First-principles data

1. ZrSnSe4 [P2/m, monoclinic], 2D sheet, 2-layer stack: PBE+D3(BJ) average DOS within approximately ±0.2 eV of the Fermi level 0.219 states/eV per atom
2. Sn2PtS4Se2 [P-3m1]: LDA computed widest band gap in the vicinity of the Fermi level 0.215 eV, computed E_LUMO − E_HOMO 0.215 eV
3. SrCaTi2O6(100) slab [I-42m, tetragonal], thickness t = 8.1 Å: r2SCAN E_vac − E_CBM 3.54 eV
4. Ge2Sb2Te5 [Cm], (010) surface, 12.0 Å film: PW91 VBM depth below vacuum 4.54 eV
5. rhombohedral LaOF, neutral lanthanum vacancy, calculated in a cell of 24 atoms: WC total spin moment ms of the cell 3 Bohr magnetons, largest local spin magnetic moment μ_spin 0.715 Bohr magnetons
6. Ca3AgAu2PSb2 [Pm, monoclinic]: PBEsol computed energy gap 0.00 eV
7. InGaBN3 [P63/m, hexagonal]: rev-vdW-DF2 computed energy gap 1.44 eV
8. costibite CoSbS [Pmn21, orthorhombic], niobium replacing antimony, substituted fraction x = 1/8: PBE (remark: doubtful: it includes the strain energy of another functional's geometry) ΔE_sub 0.37 eV
9. Ti4IrNi3Si4 [Pm], neutral Ni vacancy (site 1 of 3), 24-atom cell: r2SCAN avg. 1NN radial relaxation around the defect (+ outward, − inward) -0.119 angstrom, largest host-atom relaxation distance 0.135 angstrom
10. full-Heusler MnNi2Sb: LAK average DOS within approximately ±0.4 eV of the Fermi level 0.464 states/eV per atom, near-EF spin polarization -18.35 %, largest local spin magnetic moment μ_spin 3.887 Bohr magnetons
11. α-cristobalite GeO2, bismuth replacing germanium, substituted fraction x = 1/8: PBE (remark: doubtful) ΔE_sub 2.87 eV
12. Hf3SnSi2Ge2O16 [Pmm2, orthorhombic]: PBEsol average distance from Hf to its 6 nearest neighbors 2.051 angstrom
13. MgZnO2 [Cm, monoclinic], copper replacing zinc (site 3 of 3), 16.7% Cu doping: PBEsol+U+D3 total spin moment ms of the cell 1 Bohr magnetons, largest local spin magnetic moment μ_spin 0.707 Bohr magnetons
14. Ti5NbN6 [C2/m], (100) surface, 13.5 Å film: r2SCAN electron work function 3.18 eV
15. CuPt-ordered Ga2PAs(11-20) slab, thickness t = 8.0 Å: WC E_vac − E_CBM 4.06 eV
16. awaruite (FeNi3), (111) slab, thickness t = 6.0 Å: PBEsol (remark: doubtful) total DOS at the Fermi energy 1.042 states/eV per atom, near-EF spin polarization -40.67 %
17. MgScIn5HfO12 [C2]: LDA (remark: doubtful: it includes the strain energy of another functional's geometry) ΔHf -2.31 eV per atom
18. CdHg3I5Br3 [Pmm2, orthorhombic]: MACE-MPA-0+D3(BJ) (machine-learned potential) cell volume per atom 37.7 Å3/atom
19. NiCuAl [I4mm, tetragonal], gallium replacing aluminum, substituted fraction x = 1/9: PBEsol ΔE_sub 0.43 eV
20. ScS [Immm, orthorhombic], (110) biaxial strain, ε∥ = -0.75%: LDA average DOS within approximately ±0.4 eV of the Fermi level 0.506 states/eV per atom
21. PbSn [Pmma], (001) surface, 13.4 Å film: PET-OMat-S (machine-learned potential) E_surf 0.49 J/m^2
22. Ga2AlAsSb2 [Imm2, orthorhombic], neutral antimony-on-aluminum antisite defect, calculated in a cell of 30 atoms: PBEsol (remark: doubtful) computed E_LUMO − E_HOMO 0.071 eV
23. Ti2SiGe(100) slab [C2/m, monoclinic], thickness t = 6.5 Å: PBEsol average DOS within approximately ±0.2 eV of the Fermi level 0.695 states/eV per atom
24. CdZnSSe [R3m, rhombohedral], neutral zinc vacancy, 28-site supercell, all Δμ = 0 relative to the elemental phases: PBEsol ΔEf 3.64 eV
25. ZrTi2N3 [Immm], (001) surface, 4.6 Å film: r2SCAN average nearest-neighbor distance ⟨dNN⟩ 2.124 angstrom, film thickness t from the outermost nuclear positions 3.112 angstrom, closest atom–atom distance 2.057 angstrom
26. VMoN2(10-10) slab [P-3m1, trigonal], thickness t = 7.2 Å: r2SCAN average nearest-neighbor distance ⟨dNN⟩ 2.024 angstrom, film thickness t from the outermost nuclear positions 6.102 angstrom, closest atom–atom distance 1.961 angstrom
27. BaFe2S4 [I4/m], (100) surface, 3.6 Å film: r2SCAN (remark: doubtful) average DOS within approximately ±0.2 eV of the Fermi level 1.354 states/eV per atom
28. CaZnO2(11-20) slab [R-3m, rhombohedral], thickness t = 8.0 Å: r2SCAN computed energy gap 1.81 eV
29. L12 PtAu3: PBEsol cell volume per atom 16.7 Å3/atom
30. TiIrO4 [Cmmm, orthorhombic]: PBE frequency of the lowest Γ-point optical mode (negative values denote imaginary frequencies) -105.1 1/cm
31. ZrTiGe2Si2 [C2, monoclinic], aluminum replacing silicon (14-fold site), substituted fraction x = 1/12: PET-OMat-S (machine-learned potential) ΔE_sub 0.24 eV
32. CuAl4 [Immm, orthorhombic], neutral aluminum vacancy (next to 11 Al and 1 Cu), aluminum-rich, 35 atoms/cell: PBEsol ΔEf 0.57 eV